formula; symmetry; system; method; remark; result
ZrO2 in the antipolar Pbca structure with a cation-site Ge doping level of 6.25%; -; in-plane cell vectors of the polar phase's (001) plane scaled by +1% biaxial strain, own orientation of lowest energy, one special quasi-random Zr30Ge2O64 cell; HSE06 on r2SCAN+rVV10 geometries; not checked against measurements; "highest occupied energy level vs. that of the ferroelectric Pca2_1 film, aligned on the anions 0.20 eV; conduction-band-minimum shift from the polar Pca21 film's value, anion-aligned -0.43 eV"
rhombohedral GaInO4Zn; R3m; vanadium substitutional on Ga, ordered structure, charge state +2, phonon-carrier scattering neglected, defect concentration 1×10²⁰ cm⁻³, directionally averaged; HSE06 (partly with r2SCAN force constants) + T-matrix and Boltzmann transport; "the same calculation in r2SCAN missed its lab check on dopants that give free carriers; the defect's scattering is probably a little low; the real, disordered material conducts heat much less well"; "κ_ph at T = 200 K 37.6 W m⁻¹ K⁻¹; κ_ph at T = 400 K 16.3 W m⁻¹ K⁻¹; κ_ph at T = 600 K 10.5 W m⁻¹ K⁻¹"
Hf0.5Zr0.5O2 in the antipolar Pbca structure with a cation-site Te doping level of 6.25%; -; zero stress, one Hf15Zr15Te2O64 special quasirandom structure (SQS); r2SCAN+rVV10; -; "ECN of Te 4.6; average bond length l_av of Te 2.078 Å; ECN of Hf 6.9; average bond length l_av of Hf 2.138 Å; ECN of Zr 6.8; average bond length l_av of Zr 2.150 Å"
atomic O adsorbed on amorphous Si2N2O with 1.7 NH2, 3.4 OH and 3.4 NH per nm²; -; coverage 0.85 per nm²; r2SCAN+rVV10; "one small patch, and a learned potential made the glass; the surface is metastable, as it has a lower form; a bond of the surface opens"; "shortest bond from adsorbate O to surface Si 1.67 Å; shortest bond from adsorbate O to surface N 1.50 Å"
wet-etch reaction in which aqueous OH⁻ breaks the Ge-Ge bond of germanium modeled as a GeF3-GeH3 cluster; -; with 3 extra explicit water molecules and 1 M etchant, via an associative route; B3LYP-D4/C-PCM; "this method missed its lab check; ωB97M-V's barriers for Ge and SiGe are far above those from measured etch rates"; rise in G at 25 °C evaluated between the same two points as the ωB97M-V barrier 160.2 kJ mol⁻¹
4H-CSi; -; vacant Si site complexed with a F substitutional on C, hexagonal (h) C site and quasicubic (k) Si site, spin moment 0 μB (q = -1) and 1 μB (q = -2), metastable at q = -2; r2SCAN; "a lower electronic state was found; such barriers missed their lab check, and real ones can be far lower"; "electron capture barrier E_b (classical, CCD, initial charge state q = -1) 0.02 eV; activation barrier for capture of an electron at charge -1, Marcus model 0.03 eV"
amorphous HfO2 with 6.7 OH/nm²; -; "H2O adsorbed on a full inhibitor layer of methanesulfonic acid (bound by MeSO3H + OH* → CH3SO3* + H2O; 4.2 per nm²), A = 1.19 nm² per cell"; rev-vdW-DF2//r2SCAN+rVV10; "r2SCAN+rVV10 missed its lab check on layers' densities and losses; one patch of a glass that a learned potential made"; molecular adsorption energy (negative if bound) -0.81 eV
the gas-phase ion-pair formation e⁻ + AlCl2(OtBu) → AlCl(OtBu)⁺ (rearranged) + Cl⁻ + e⁻; -; -; ωB97M-V//ωB97X-D3(BJ); not checked against measurements; minimum energy thermochemically required for the reaction at 0 K 8.38 eV
amorphous gallium-zinc oxide (1:5 Ga:Zn); -; "O atom (bonded to 4 Zn; 3.96 Å from the defect) at interstitial H (charge +1; as a hydroxyl; nearest metals Zn at 2.4 Å, Zn at 2.6 Å, Zn at 2.6 Å, Zn at 2.6 Å and Zn at 2.7 Å)"; LAK on r2SCAN geometries; "such values missed their lab check; a learned potential made the glass"; ¹⁷O NMR quadrupolar coupling parameter C_Q 1.47 MHz
Ga2O3 in the amorphous phase; -; Ga atom (bonded to 4 O at 1.85 to 1.88 Å), non-defective cell, melt-quench realization 2; HSE06 on r2SCAN geometries; "such values missed their lab check; a learned potential made the glass"; ⁷¹Ga quadrupole coupling constant (C_Q) -11.7 MHz
amorphous indium-gallium oxide (3:1 In:Ga); -; O atom (bonded to 4 In at 2.10 to 2.31 Å) (the higher in coupling of 2 such), non-defective cell, melt-quench realization 4; r2SCAN; "such values missed their lab check; a learned potential made the glass"; "¹⁷O NMR quadrupolar coupling parameter C_Q -1.96 MHz; asymmetry η_Q of the quadrupole coupling tensor 0.60"
Al2Ti; Cmmm; Al vacancy, the 2b Al site, with the a axis shorter than b; r2SCAN + dilute-defect thermodynamics; not checked against measurements; effective defect formation energy in the stoichiometric compound at low temperature 1.79 eV
monoclinic As2Te3; -; Li in an interstitial position, μ_i = μ_i(pure element) for every species; r2SCAN+rVV10 with HSE06 band edges; "a lower state may be missing; not checked against measurements"; "E_form (E_F at midgap) -1.23 eV; equilibrium charge state for a mid-gap Fermi level 1 e"
HCOOH* → HCOO* + H* on Mo(110) already carrying 2.7 × 10¹⁴ CH2CHCH2/cm²; -; in-plane cell area 1.12 nm²; r2SCAN+rVV10//rev-vdW-DF2; "the same calculation in rev-vdW-DF2 missed its lab check on clean surfaces' barriers; the barrier may be too high, as the path starts above the reactants' lowest state; any barrier to entering the layer is left out"; TS energy vs. gas-phase reactant -0.90 eV
a-In–Ga–Zn–O with cation ratio In:Ga:Zn = 1:3:6; -; "O atom (bonded to 1 In and 2 Zn; 2.99 Å from the defect) at an O vacancy holding two H (charge 0; as two H on metals; the missing O was bonded to 1 Ga and 3 Zn; nearest metals Zn at 2.0 Å, Zn at 2.1 Å, Ga at 2.6 Å, Zn at 2.8 Å and Zn at 3.3 Å)"; r2SCAN; "not checked against measurements; a learned potential made the glass; with the core hole its sign may differ"; "O 1s BE shift (initial state only) vs. mean O BE of the defect-free film -0.70 eV; O 1s BE shift (initial state only, same atom, defective minus pristine) -0.26 eV"
surface-bound SiCl2N(CH3)2 on silicon-terminated TaSi2(10-12); -; -; r2SCAN+rVV10//rev-vdW-DF2; the same calculation in rev-vdW-DF2 missed its lab check; formation energy w.r.t. CH4(g), NH3(g), SiH4(g), HCl(g) and H2(g) -1.83 eV
amorphous In-Ga-Zn oxide (In:Ga:Zn = 2:1:1); -; "O atom (bonded to 2 In and 1 Zn; 2.83 Å from the defect) at an O vacancy holding one H (charge +1; as H on metal; the missing O was bonded to 2 In and 1 Ga; nearest metals In at 2.1 Å, In at 2.4 Å, Zn at 2.6 Å, Ga at 2.7 Å and Zn at 3.1 Å)"; LAK on r2SCAN geometries; "such values missed their lab check; a learned potential made the glass; the sign means little, as η is near 1"; ¹⁷O NMR quadrupolar coupling parameter C_Q -5.04 MHz
ZrSi2; Cmcm; off-center Ti on Si's site, the 4c Si site whose nearest neighbor is Si at 2.39 Å; RPBE + defect scattering theory; not checked against measurements; isotropic average of the dilute-limit defect resistivity per at.% 22.1 μΩ cm per at.%
amorphous SiO2 with 4.1 OH/nm²; -; "reaction [C2H3O2]* + Mo(cht)(CO)3 → [C2H3O2]Mo(cht)(CO)2* + CO (Mo(cht)(CO)3 = tricarbonyl(cycloheptatriene)molybdenum) at a full inhibitor layer of acetic acid (bound by AcOH + OH* → C2H3O2* + H2O; 3.4 per nm²), less one molecule per cell,, A = 1.45 nm² per cell"; rev-vdW-DF2//r2SCAN+rVV10; "not checked against measurements; an unconfirmed saddle; one patch of a glass that a learned potential made; the slab has a lower form"; "TS energy relative to separated reactants 0.96 eV; activation barrier from the adsorbed state 1.65 eV"
the gas-phase reaction MoO2Br2 + SiF(OSiH3)3 → MoO(OSi(OSiH3)3)Br2F; -; "second reactant: a molecular model of a fluoride; surface modeled: silica"; transition-state theory with Eckart tunneling on ωB97M-V//ωB97X-D3(BJ); "not checked against measurements; part of the path wasn't followed, so the barrier may be higher"; "log10 of the per-collision reaction probability at 100 °C in the high-pressure limit -19.0; log10 of the per-collision reaction probability at 200 °C in the high-pressure limit -16.5; log10 of the per-collision reaction probability at 300 °C in the high-pressure limit -14.9; log10 of the per-collision reaction probability at 400 °C in the high-pressure limit -13.7"
ZrO2; P42/nmc; Au on Zr's site; HSE06; this charge state isn't settled; "shortest Au–O bond length, q = -3 2.37 Å; displacement of Au from the lattice site in charge state -3 0.00 Å"
the gas-phase dissociative electron attachment e⁻ + GaMeBr2 → GaBr2 + CH3⁻; -; -; PBE0-D3(BJ)//ωB97X-D3(BJ); not checked against measurements; minimum energy thermochemically required for the reaction at 0 K 3.08 eV
diamond cubic Si; -; substitutional Pt dopant complexed with a substitutional C dopant, charge -1, spin 1/2, about Cs symmetry, nucleus: Si with 4 Si at 2.35 to 2.37 Å, 5.96 Å from the atom with the most spin, mean of 2 alike; HSE06; -; "site spin magnetisation (Voronoi-cell integration) 0.019 electrons; spin-up minus spin-down s occupation in the atom's PAW sphere 0.003 electrons; integrated p spin density inside the atomic PAW sphere 0.006 electrons"
a-In–Ga–Zn–O with cation ratio In:Ga:Zn = 1:3:2; -; "O atom (bonded to 3 Ga and 1 Zn; 2.85 Å from the defect) at interstitial H (charge -1; as H on metal; nearest metals Ga at 1.6 Å, Zn at 1.8 Å, Ga at 3.0 Å, Ga at 3.3 Å and Zn at 3.4 Å)"; LAK on r2SCAN geometries; "such values missed their lab check; a learned potential made the glass; usually not the lowest form at this charge"; ¹⁷O NMR quadrupolar coupling parameter C_Q 1.63 MHz